First-principles data

| crystal | symmetry | case | theory | remark | result |
|---|---|---|---|---|---|
| Re3Mo | P-6m2 | - | DFT (PBEsol) | - | formation enthalpy 0.12 eV/atom |
| InGaScN3 | Pc | superlattice period 2 + 2 | HSEsol | - | calculated E_g 2.34 eV |
| VW2TiC2 | Pm | - | optB88-vdW | - | electronic DOS in a window of about ±0.4 eV centered on the Fermi energy 0.451 states/eV per atom |
| HfZrS2SeTe | Pm | 2 + 2 superlattice | rev-vdW-DF2 | - | electronic DOS in a window of about ±0.4 eV centered on the Fermi energy 0.204 states/eV per atom |
| boron nitride | - | nanosheet, parallel bilayer, N-on-B stacking | DFT-LDA | doubtful | EA 1.72 eV |
| BiSbSeTe2 | - | sheet, two layers, turned 180°, Te over Se | r²SCAN+D3(BJ) | doubtful | EA 4.34 eV |
| NiCoB2 | Amm2 | - | DFT-LDA | - | theoretical density 7.669 g/cm3; mean nearest-neighbor separation 1.918 Å; lattice parameter along the a axis 2.957 Å; unit-cell parameter b 2.849 Å; c 7.159 Å; average nearest-neighbor distance around Co (CN = 7) 2.098 Å |
| InGaSe2 | - | sheet, two layers, turned 180°, Se over Se | DFT-LDA | doubtful | ionization potential (IP) 5.95 eV |